formula, space group, system, theory, remark, result
ZrO2, "P4_2/nmc, #137", "(101) facet, tetragonal structure, 17.8 Å slab, cut between atomic planes 1.17 Å apart, with O outermost on both sides, reconstructed in a cell of 3.60 × 12.70 Å, for the outermost O atom", r²SCAN, -, q_Bader -1.30 e; minimum O-Zr distance 2.032 Å
InSb, "F-43m, #216", "(111) facet, 18.9 Å slab with stepped termination, surface cell a = 9.27 Å, b = 9.27 Å, γ = 60°, one of its two surfaces, Sb site at depth 1.10 Å from the outermost atom", r²SCAN, may depend on the slab's thickness, q_Bader -0.38 e; minimum Sb-In distance 2.834 Å
ZnO, "P6_3mc, #186", "(0001) facet, outermost Zn atom on one face of a stepped 20.9 Å wurtzite slab, 6.48 Å × 6.48 Å cell, γ = 60°", r²SCAN, may depend on the slab's thickness, Bader atomic charge (minimum of 2 unique values) 1.20 e; Bader atomic charge (maximum of 2 unique values) 1.22 e; shorter of the 2 distinct Zn–O nearest-neighbour distances 1.866 Å; nearest-neighbor Zn–O distance (larger of 2 distinct values) 1.953 Å
Ti2N, "P4_2/mnm, #136", "(100) facet, anti-rutile-type structure, 19.7 Å slab, with a stepped cut in a cell of 3.02 × 9.87 Å, on one of the slab's two faces, for the Ti atom 0.62 Å below the outermost atom", r²SCAN, r2SCAN probably overstates the clean faces' magnetism, q_Bader 0.74 e; minimum Ti-N distance 2.031 Å; site-resolved magnetic moment 0.44 μB
ZrC, "Fm-3m, #225", "(210) facet, C atom 0.90 Å beneath the outermost atom of a slab with a stepped cut, thickness 15.8 Å, in-plane cell 4.71 Å × 10.54 Å", r²SCAN, -, q_Bader -1.93 e; minimum C-Zr distance 2.177 Å
HfSi2, "Cmcm, #63", "(110) facet, C49 structure, axes c < a < b, 17.7 Å slab, cut between atomic planes 0.70 Å apart, Si-terminated on both sides, reconstructed in a 3.64 × 15.05 Å cell, on one face of the slab, for the Si atom 0.01 Å below the outermost atom", r²SCAN, "r2SCAN probably overstates the clean faces' magnetism; may depend on the slab's thickness; the slab may have begun to change phase, so it may depend on the thickness", q_Bader -0.06 e; nearest-neighbor Si-Si distance 2.325 Å; site-resolved magnetic moment 0.00 μB